DFT results

H trapped at a vacancy in Al (Fm-3m) (H next to 3 Al) was studied in DFT (r2SCAN), where its nearest H–Al separation equals 1.84 Å and its d(H–V_Al) with the vacancy at the nearest ideal Al site equals 1.55 Å.
Interstitial hydrogen (Hᵢ) in Al3 Sc1 (#221) (another low site, H next to 3 Al and 1 Sc, 1.72 Å from the nearest ideal Al site) was studied in DFT (r2SCAN), where its nearest H–Al separation equals 1.84 Å and its nearest H–Sc separation equals 1.92 Å.
A pair of substitutional titanium (replacing aluminum) and interstitial hydrogen atoms in Al2 Cu1 (#140) (θ phase structure, 96-site supercell, 3.49 Å apart, sharing no host neighbours, H beside 2 Al) was studied in DFT (r2SCAN), where its nearest H–Al separation equals 1.63 Å.